Li2GeN2 [I4/mmm, tetragonal] was studied in GW (G₀W₀@PBE), where its calculated band gap equals 2.6 eV.
Within mTASK, BaSrSeSO8 [P3m1] (+0.5% biaxial strain in the (10-10) plane) is found to have a calculated band gap of 6.5 eV.
Within HSE06 hybrid DFT, InGa2AlSb4 [Amm2] (-3% biaxial strain in the (100) plane, other dimensions held) is found to have a calculated band gap of 0.9 eV.
Ba2Br5 [Ibam, orthorhombic] (-1.5% (001) biaxial strain) was studied in r2SCAN+SOC, where its calculated band gap equals 0.0 eV.
InAuI2 [C2/m, monoclinic] was studied in PBEsol+D3(BJ), where its calculated band gap equals 0.0 eV.
Within HISS+SOC, HfTi4S4Se6 [P3m1, trigonal] (uniaxial [1-100] strain of -3.6%, laterally clamped) is found to have a calculated band gap of 0.0 eV.
Within OFR2, W2MoPt [Pmmm, orthorhombic] is found to have a calculated band gap of 0.0 eV.
Within evGW0@PBEsol, CdY2SiO6 [R-3, rhombohedral] (in the unit cell of CdLa2SiO6) is found to have a calculated band gap of 4.8 eV.
Pd5AgSe [P4/mmm, tetragonal] was studied in HSE06 hybrid DFT, where its calculated band gap equals 0.0 eV.
MgBeCd4Se2Te4 [C2] was studied in optB88-vdW, where its calculated band gap equals 0.8 eV.
Within HSE03, RbK2NaBr4 [P2/m, monoclinic] (+1.5% (001) biaxial strain) is found to have a calculated band gap of 5.0 eV.
Within r2SCAN+rVV10, Sc2Co3PtAg2 [Fmmm] is found to have a calculated band gap of 0.0 eV.
Cs5H3F2 [C2/m, monoclinic] was studied in LDA (VWN), where its calculated band gap equals 2.6 eV.
CsRbLa2O4 [P-6m2, hexagonal] (+1.5% (0001) biaxial strain) was studied in r2SCAN meta-GGA, where its calculated band gap equals 3.5 eV.
TlPbTeCl [R3m, rhombohedral] was studied in MGGAC, where its calculated band gap equals 1.4 eV.
Within rVV10, Tl4H4Te3Se [P1, triclinic] (remark: doubtful: it relaxed to a cell whose proportions differ from the given one's by over 8%) is found to have a calculated band gap of 0.1 eV.
Sn2GeSi5 [P3m1] (+1.6% biaxial strain in the (0001) plane, other dimensions held) was studied in HISS+SOC (remark: doubtful), where its calculated band gap equals 0.3 eV.
Ca2PtNiN [P4/mmm, tetragonal] was studied in HSE06 hybrid DFT, where its calculated band gap equals 0.0 eV.
Na3PSe4 [Pmn21, orthorhombic] (in the unit cell of Ag3PSe4) was studied in HSEsol, where its calculated band gap equals 2.3 eV.
Within DD-r2SCANH, Lu2Si2Se7 [C2/m, monoclinic] is found to have a calculated band gap of 1.7 eV.
rock-salt GaN was studied in MN12-SX, where its calculated band gap equals 2.1 eV. In experiments on GaN (P63mc), the band gap is 3.39 eV (300 K).
CaPt4Ag [F-43m] was studied in N12-SX, where its calculated band gap equals 0.0 eV.
CaAl2Si2-type BaMg2As2 [P-3m1, trigonal] was studied in GGA-PBEsol, where its calculated band gap equals 1.0 eV.
Within DFT-LDA, Zn2Sn2SbP3 [C2] is found to have a calculated band gap of 0.4 eV.